Simulation summary

beta-Si$_{3}$N$_{4}$ (#176), input structure in space group P63/m / GGA-PBE / energy relative to the P31c phase -0.23 meV/atom